When Na4UO5 in I4/m (+1.5% [001] uniaxial strain) is calculated with r²SCAN0, the calculated direct band gap is 5.117 eV.
We ran HSE06 on Pb4Se3Te in P4mm and found that its calculated direct band gap is 0.561 eV.
We ran HSE06 on PbZn6S7 in R3m and found that its calculated direct band gap is 1.755 eV.
We ran TASK on ordered SnPbSe0.5Te1.5 in Cmmm and found that its calculated direct band gap is 0.378 eV.
We ran SOGGA11-X on Cd6S2SeTe3 in P3m1 and found that its calculated direct band gap is 2.511 eV.
We ran r²SCAN+rVV10 on monoclinic AlNbO4 in C2/m (+1.6% uniaxial strain along [010]) and found that its calculated direct band gap is 4.136 eV.
When ordered Mg0.5Zn0.5S0.25Te0.75 in R3m is calculated with HSE06, the calculated direct band gap is 1.403 eV.
When ordered Zr0.5Ti0.5Se2 in P2/m is calculated with r²SCAN+D3(BJ) (remark: doubtful: the gap is so narrow that the bands may be crossed or inverted), the calculated direct band gap is 0.259 eV.